With ensemble Monte Carlo (on r²SCAN's valleys corrected by HSE06), we obtain for ordered In0.25Al0.75P (P-43m, No. 215) a 600 K electron velocity roll-off from the peak field Ep to 2E_p of 18 %, a peak electron drift velocity at 600 K of 0.908 10⁷ cm/s, an E-field to attain 90% of max. electron velocity (600 K) of 140 kV/cm, an electron drift mobility in the field direction from Monte Carlo simulation at 600 K of 91 cm² V⁻¹ s⁻¹, an average electron energy at 100 kV/cm and 600 K of 0.127 eV and an average electron velocity over the first 50 nm at 100 kV/cm and 600 K of 0.66 10⁷ cm/s. Calculations on InMg2CuS4 (I-42m, No. 121) with ensemble Monte Carlo (on r²SCAN's valleys corrected by HSE06) yield a 600 K electron velocity roll-off from the peak field Ep to 2E_p of 26 %, a peak electron drift velocity at 600 K of 1.156 10⁷ cm/s, an E-field to attain 90% of max. electron velocity (600 K) of 78 kV/cm, an electron drift mobility in the field direction from Monte Carlo simulation at 600 K of 160 cm² V⁻¹ s⁻¹, a field strength at which the electron velocity peaks at 600 K of 110 kV/cm and an average electron energy at 100 kV/cm and 600 K of 0.263 eV. Calculations on chalcopyrite SnBeAs2 with ensemble Monte Carlo (on r²SCAN's valleys corrected by HSE06) (remark: with couplings borrowed from higher states) yield a 600 K electron velocity roll-off from the peak field Ep to 2E_p of 2 %, a peak electron drift velocity at 600 K of 0.467 10⁷ cm/s, an E-field to attain 90% of max. electron velocity (600 K) of 47 kV/cm, an electron drift mobility in the field direction from Monte Carlo simulation at 600 K of 150 cm² V⁻¹ s⁻¹, an average electron energy at 100 kV/cm and 600 K of 0.224 eV and an average electron velocity over the first 50 nm at 100 kV/cm and 600 K of 0.55 10⁷ cm/s.